According to TM, the PtTa4 (100) surface (I4/m) (10.6-Å-thick slab) has an electron work function of 3.89 eV. According to vdW-DF, C7Si5 (Pm) has a theoretical maximum gap around the Fermi energy of 0.906 eV and a theoretical energy gap between occupied and unoccupied states of 0.906 eV. At the hybrid DFT (HSE06) level, CaSnZn2O4 (Pmm2) shows an average volume per atom of 16.2 Å³ per atom. According to DFT (PBEsol), neutral platinum on the cobalt site (Pt_Co) in Co2NiPt (I4/mmm) (36-site supercell, all Δμ = 0 relative to the elemental phases) has a formation energy of 0.07 eV. At the PBEsol+SOC level, the (311) surface of RhCo3 (Pm-3m) (4.3 Å film) shows a D(E) averaged from about 0.2 eV below to about 0.2 eV above EF of 1.273 states/eV per atom, a largest single-site spin moment (m_max) of 1.908 μB and a magnitude of the largest atomic orbital magnetic moment of 0.107 μB. According to DFT (PBEsol), neutral boron on the aluminum site (B_Al) in AlB4Ti3 (Pmmm) (32-site supercell, all Δμ = 0 relative to the elemental phases) has a formation energy of 1.76 eV. At the DFT (r2SCAN) level, zinc incorporated on the copper sublattice (Zn_Cu) (site 3 of 3) in Cu6Pd (R-3m) (substituted fraction x = 1/24) shows a length of lattice vector a of 4.084 angstrom, a lattice constant c of 17.61 angstrom, an average nearest-neighbor distance at the 14-coordinate dopant site of 2.687 angstrom and a change in cell volume per atom of 0.602 %. According to r2SCAN+SOC, TiNb7Al4C4 (P3m1) has a ΔHf of -0.66 eV/atom. According to CAM-B3LYP, oxygen incorporated on the phosphorus sublattice (O_P) (next to 3 Ca and 4 Zn) in Ca2P3Zn2 (P-1) (substituted fraction x = 1/12) (remark: doubtful: a missing or small moment may come from starting with too little spin, or none) has a theoretical maximum gap around the Fermi energy of 1.223 eV, a theoretical energy gap between occupied and unoccupied states of 0.000 eV, a net μ_spin per cell of 0.000 μB and a largest single-site spin moment (m_max) of 0.000 μB. At the SCAN+rVV10 level, the (001) surface of CoAsTe (P213) (8.9 Å film) (remark: doubtful: it includes the strain energy of another functional's geometry) shows a surface energy σ of 1.07 J/m². At the r2SCAN50 level, neutral molybdenum on the tellurium site (Mo_Te) (site 1 of 3) in ordered MoS1.25Te0.75 (Pm) (24 atoms per supercell) shows a net μ_spin per cell of 2 μB. At the DFT (LDA) level, Pb2SeBr2 (R-3m) shows a theoretical band-gap energy of 1.25 eV.